DFT results

Calculations on Zr on Ba's site in BaZrO3 (R-3c) with r2SCAN with HSE06 band edges (remark: further charges may be stable) yield an ε(1+/2+) − Ev of 3.71 eV and an Ec − ε(1+/2+) of 0.99 eV.

With hybrid DFT (HSE06), we obtain for interstitial H in LaCuS2 (P21/c) an ε(1−/1+) − Ev of 1.20 eV and an Ec − ε(1−/1+) of 0.99 eV.

Calculations on a N substitutional on O (N_O) in LiPrO2 (No. 14) (4e (0.41, 0.24, 0.98)) with r2SCAN with HSE06 band edges yield a ZPL position for electron capture by a center of charge 0 of 2.94 eV, a Franck–Condon relaxation energy on electron trapping by the 0 charge state of 0.97 eV, a mean phonon energy of the q → q − 1 electron-capture transition with q = 0 of 48 meV, a lower-bound Huang-Rhys factor for capture of an electron by the defect with charge 0 of 20.1, a classical NMP barrier (e⁻ capture, initial charge state 0) of 1.01 eV and a luminescence band maximum for radiative capture of an electron by the defect with charge 0 of 1.97 eV.

Calculations on the (11-1) ordered Mg0.5Cd0.5Te0.75Se0.25 surface (No. 5) (terminated by Mg over Te and, on the other side, terminated by MgCdTeSe over CdTe) with r2SCAN+rVV10 yield an average surface energy of 0.46 J/m² and a directionally averaged mean tensile surface stress f of 0.2 N/m.

With DFT (r2SCAN), we obtain for the (210) Mg2TiRh5B2 surface (No. 127) (terminated by RhB2 (out of Rh2B2) over Rh and, on the other side, terminated by Rh (out of Rh2B2) over Mg, Mg, TiRh3, Mg, Mg, Rh2B2 and Rh) an average surface energy of 2.21 J/m² and a directionally averaged mean tensile surface stress f of 0.7 N/m.

Calculations on a neutral Mg monovacancy (V_Mg) in ordered Mg0.5Zn0.5S (No. 115) (Mg-rich limit) with DFT (r2SCAN) yield a formation energy of 6.06 eV.

With DFT (r2SCAN), we obtain for the (001) Sc5AsSe4 surface (No. 71) (terminated by ScSe over Se) a mean of the two principal surface stresses (tension positive) of 1.4 N/m.

Calculations on the (101) Ba2Cu2CoO2S2 surface (No. 139) (terminated by S over Cu, from the bulk band edges) with DFT (r2SCAN) yield a CBM depth below vacuum of 2.48 eV.

Calculations on a vanadium substitutional on Cd in Cd2BeO3 (No. 36) with r2SCAN with HSE06 band edges (remark: further charges may be stable) yield a number of unpaired electrons in the +3 charge state of 0.00 and a number of unpaired electrons in the +2 charge state of 1.

Calculations on a S antisite on the Si site (S_Si) in Ge2SiS4 (No. 14) with r2SCAN+rVV10 with HSE06 band edges yield a number of unpaired electrons in the +2 charge state of 0.00, a number of unpaired electrons in the 0 charge state of 0.00, a number of unpaired electrons in the -1 charge state of 1 and a number of unpaired electrons in the -2 charge state of 0.00.

Calculations on Sb on Sn's site in Ag2BeSnSe4 (I-42m) (in the growth that favours it most) with r2SCAN+rVV10 with HSE06 band edges (remark: further charges may be stable) yield a ΔEf(q = -1) with the Fermi energy at the VBM of 1.18 eV.

Calculations on a Mg substitutional on Ga (Mg_Ga) in hexagonal gallium(III) sulfide (Wyckoff position 6a (0.01, 0.33, 0)) with hybrid DFT (HSE06) (remark: further charges may be stable) yield an ε(1−/1+) − Ev of 0.67 eV and an Ec − ε(1−/1+) of 2.25 eV.